{"compound": "4H-SiC", "space_group": "P63mc", "system": "Pd on Si's site, 4H polytype, charge -1, spin 3/2, on the hexagonal site of Si, about C3v symmetry, nucleus: Si with 4 C at 1.83 to 1.90 Å, 3.09 Å from the atom with the most spin, mean of 6 alike", "method": "HSE", "remark": "the isotropic part lacks core polarization", "²⁹Si principal hyperfine coupling constant (smallest in magnitude) [MHz]": 0.81, "²⁹Si hyperfine parameter A2 (principal values ordered by magnitude) [MHz]": 1.39, "²⁹Si HF tensor principal value Aii (largest in magnitude) [MHz]": 1.61}
{"compound": "β-silicon nitride", "system": "point defect Hg_Si, charge -1, spin 1/2, about Cs symmetry, nucleus: Si with 4 N at 1.68 to 1.74 Å, 1.68 Å from the atom with the most spin", "method": "HSE", "remark": "the isotropic part lacks core polarization", "²⁹Si principal hyperfine coupling constant (smallest in magnitude) [MHz]": 14.8, "²⁹Si hyperfine parameter A2 (principal values ordered by magnitude) [MHz]": 19.8, "²⁹Si HF tensor principal value Aii (largest in magnitude) [MHz]": 20.0}
{"compound": "silicon (Si)", "system": "Sn_Si-S_Si complex, charge +1, spin 1/2, about C3v symmetry, nucleus: Si with 4 Si at 2.35 to 2.36 Å, 8.12 Å from the atom with the most spin, mean of 3 alike", "method": "HSE", "remark": "probably depends on the cell's size; the isotropic part lacks core polarization", "²⁹Si principal hyperfine coupling constant (smallest in magnitude) [MHz]": -9.41, "²⁹Si hyperfine parameter A2 (principal values ordered by magnitude) [MHz]": -9.42, "²⁹Si HF tensor principal value Aii (largest in magnitude) [MHz]": -10.1}
{"compound": "disilicon dinitride oxide (Si2N2O)", "space_group": "Cmc21, no. 36", "system": "point defect Mn_Si, charge -1, spin 2, about C1 symmetry, nucleus: Si with 1 O at 1.63 Å and 3 N at 1.68 to 1.73 Å, 2.96 Å from the atom with the most spin", "method": "HSE", "remark": "the isotropic part lacks core polarization", "²⁹Si principal hyperfine coupling constant (smallest in magnitude) [MHz]": -3.95, "²⁹Si hyperfine parameter A2 (principal values ordered by magnitude) [MHz]": -4.47, "²⁹Si HF tensor principal value Aii (largest in magnitude) [MHz]": -6.15}
{"compound": "α-quartz SiO2", "space_group": "P3221", "system": "Ga on Si's site next to Zr on Si's site, charge 0, spin 1/2, about C1 symmetry, nucleus: Si with 4 O at 1.61 to 1.63 Å, 3.21 Å from the atom with the most spin", "method": "HSE", "remark": "HSE06, which gave the structure, may spread the hole too far; the isotropic part lacks core polarization", "²⁹Si principal hyperfine coupling constant (smallest in magnitude) [MHz]": -0.37, "²⁹Si hyperfine parameter A2 (principal values ordered by magnitude) [MHz]": 0.85, "²⁹Si HF tensor principal value Aii (largest in magnitude) [MHz]": 0.88}